With PBEsol, we obtain for Ga<sub>5</sub>N<sub>2</sub>AsSb<sub>2</sub> (space group R3m, No. 160) a density of states N(E) averaged over approximately E<sub>F</sub> ± 0.2 eV of 0.169 states/eV per atom, a G<sub>H</sub> of 19.80 GPa, a Young's modulus (Voigt–Reuss–Hill average) of 54.24 GPa, an elastic stiffness constant C<sub>11</sub> of 82.76 GPa, an elastic stiffness constant C<sub>12</sub> of 61.20 GPa and an elastic stiffness constant C<sub>13</sub> of 50.45 GPa.
Calculations on Cr<sub>3</sub>W<sub>2</sub>Si (space group Amm2, No. 38) with HSEsol yield a density of states N(E) averaged over approximately E<sub>F</sub> ± 0.2 eV of 0.255 states/eV per atom.
With PBEsol+SOC, we obtain for FeBi<sub>3</sub>O (space group Pm-3m, No. 221) (remark: not the ground state) a density of states N(E) averaged over approximately E<sub>F</sub> ± 0.2 eV of 1.437 states/eV per atom, a largest single-site spin moment (m<sub>max</sub>) of 3.085 Bohr magnetons and a highest atom-resolved orbital moment m<sub>L</sub> in absolute value of 0.247 Bohr magnetons.
Calculations on rock-salt indium(III) arsenide (biaxially strained by -2% in the (001) plane) with r2SCAN yield a density of states N(E) averaged over approximately E<sub>F</sub> ± 0.2 eV of 0.519 states/eV per atom, a Fermi-surface average of v<sub>F</sub> of 8.006 10⁵ m/s, an E<sub>strained</sub> − E<sub>unstrained</sub> of 10.99 meV atom⁻¹ and a mean in-plane stress (negative in compression) of -4.056 GPa.
Calculations on TiTaPd2Si2 (space group Amm2) (on the lattice of TiTaNi2Si2) with r2SCAN yield a density of states N(E) averaged over approximately E<sub>F</sub> ± 0.2 eV of 0.548 states/eV per atom.
With PBEsol, we obtain for Co<sub>4</sub>HfSc (space group F-43m, No. 216) a density of states N(E) averaged over approximately E<sub>F</sub> ± 0.2 eV of 1.106 states/eV per atom, a G<sub>H</sub> of 92.83 GPa, a Young's modulus (Voigt–Reuss–Hill average) of 241.3 GPa, an elastic stiffness constant C<sub>11</sub> of 295.5 GPa, an elastic stiffness constant C<sub>12</sub> of 153.2 GPa and an elastic stiffness constant C<sub>44</sub> of 110.9 GPa.
With r²SCAN-L, we obtain for AlZn<sub>7</sub> (space group Fm-3m, No. 225) a density of states N(E) averaged over approximately E<sub>F</sub> ± 0.2 eV of 0.277 states/eV per atom.
Calculations on W<sub>4</sub>Ti (space group I4/m, No. 87) with SG4 yield a density of states N(E) averaged over approximately E<sub>F</sub> ± 0.2 eV of 0.557 states/eV per atom.
Calculations on AlZr<sub>4</sub>AsN<sub>2</sub> (space group P-6m2, No. 187) (at the lattice parameters of Ti<sub>4</sub>AlAsN<sub>2</sub>) with r2SCAN yield a density of states N(E) averaged over approximately E<sub>F</sub> ± 0.2 eV of 0.283 states/eV per atom.
With r²SCAN+SOC, we obtain for NbTi<sub>2</sub>B<sub>2</sub> (space group P4/mbm, No. 127) a density of states N(E) averaged over approximately E<sub>F</sub> ± 0.2 eV of 0.775 states/eV per atom.
With HSE06, we obtain for Ta2Cu2Si2AsP (space group P4mm) (on the lattice of Zr2Cu2Si2AsP) a density of states N(E) averaged over approximately E<sub>F</sub> ± 0.2 eV of 0.307 states/eV per atom.
With BEEF-vdW, we obtain for ZnAgCu<sub>2</sub> (space group Pm, No. 6) a density of states N(E) averaged over approximately E<sub>F</sub> ± 0.2 eV of 0.272 states/eV per atom.
Calculations on ReZrSi (space group P-62m, No. 189) with r2SCAN yield a density of states N(E) averaged over approximately E<sub>F</sub> ± 0.2 eV of 0.266 states/eV per atom.
With r2SCAN, we obtain for Cu4As (space group I4/m) a density of states N(E) averaged over approximately E<sub>F</sub> ± 0.2 eV of 0.288 states/eV per atom.
With LDA, we obtain for CoRu<sub>4</sub>Mo (space group R3, No. 146) a density of states N(E) averaged over approximately E<sub>F</sub> ± 0.2 eV of 1.214 states/eV per atom.
With HSE06, we obtain for AlSr (space group I4/mmm, No. 139) (at the lattice parameters of BaAl) a density of states N(E) averaged over approximately E<sub>F</sub> ± 0.2 eV of 0.565 states/eV per atom.
Calculations on PtCoSi<sub>4</sub> (space group P4/mmm, No. 123) (at 3 GPa) with BLYP yield a density of states N(E) averaged over approximately E<sub>F</sub> ± 0.2 eV of 0.238 states/eV per atom.
With r2SCAN, we obtain for Rh<sub>2</sub>Ge (space group P-62m, No. 189) a density of states N(E) averaged over approximately E<sub>F</sub> ± 0.2 eV of 0.812 states/eV per atom.
Calculations on SnFeF<sub>6</sub> (space group R-3, No. 148) with PBEsol yield a density of states N(E) averaged over approximately E<sub>F</sub> ± 0.2 eV of 0.606 states/eV per atom, an electron spin polarization in an energy window around E<sub>F</sub> of -94.90 % and a largest single-site spin moment (m<sub>max</sub>) of 3.595 Bohr magnetons.
With optB86b-vdW, we obtain for Zr<sub>2</sub>MgC (space group R3m, No. 160) a density of states N(E) averaged over approximately E<sub>F</sub> ± 0.2 eV of 0.706 states/eV per atom and a Fermi-surface average of v<sub>F</sub> of 2.905 10⁵ m/s.
Calculations on ZnWTi<sub>2</sub> (space group Fm-3m, No. 225) with r²SCAN+SOC yield a density of states N(E) averaged over approximately E<sub>F</sub> ± 0.2 eV of 0.883 states/eV per atom and a Fermi-surface average of v<sub>F</sub> of 3.015 10⁵ m/s.
Calculations on cobalt digermanide (CoGe<sub>2</sub>) (space group P-62m, No. 189) with r2SCAN yield a density of states N(E) averaged over approximately E<sub>F</sub> ± 0.2 eV of 0.590 states/eV per atom and a largest single-site spin moment (m<sub>max</sub>) of 1.074 Bohr magnetons.
Calculations on NiCuAs (space group P4/nmm) with r2SCAN yield a density of states N(E) averaged over approximately E<sub>F</sub> ± 0.2 eV of 0.644 states/eV per atom, a ħω_p (directional average) of 5.548 eV, a free-carrier plasma energy in the ab plane of 5.676 eV, an ω<sub>p</sub> ∥ c of 5.283 eV, an orientationally averaged ρλ figure of merit of 8.278 10⁻¹⁶ Ω m² and an in-plane ρλ product of 7.852 10⁻¹⁶ Ω m².
Calculations on AlTi<sub>4</sub>N<sub>2</sub>S (space group P-6m2, No. 187) (at the lattice parameters of Ti<sub>4</sub>AlC<sub>2</sub>S) with r2SCAN yield a density of states N(E) averaged over approximately E<sub>F</sub> ± 0.2 eV of 0.527 states/eV per atom.